Simulation summary

Q: What does HSE06 give for C$_{22}$H$_{32}$NiO$_{4}$P$_{2}$S$_{4}$ in P$\bar{1}$?
A: The calculated band gap is 3.55 eV.

Q: What does r2SCAN give for the Rh-Ir-Cu compound Rh$_{6}$IrCu in P4/mmm?
A: The calculated band gap is 0.00 eV.

Task: estimate the HSE06 result for Ta$_{2}$MoSe$_{2}$S$_{4}$ in P3m1.
Answer: calculated band gap 0.00 eV

Task: estimate the r²SCAN+rVV10 result for TlRuH$_{2}$Cl$_{8}$ in P$\bar{1}$.
Answer: calculated band gap 0.66 eV

Q: What does HSE06 give for NaPr$_{2}$(SO$_{4}$)$_{2}$F$_{3}$ in C2/c (remark: 4f levels left out)?
A: The calculated band gap is 8.18 eV.

Task: estimate the GW (G₀W₀@r²SCAN) result for Zn$_{3}$MnSe$_{4}$ (zinc manganese selenide) in I$\bar{4}$2m.
Answer: calculated band gap 2.68 eV

Task: estimate the HSE06 result for Sr$_{2}$La$_{2}$MgMnO$_{8}$ in P4/mmm.
Answer: calculated band gap 1.58 eV

Task: estimate the HSE06 result for K3Sn(HF2)F6 in C2/c.
Answer: calculated band gap 7.81 eV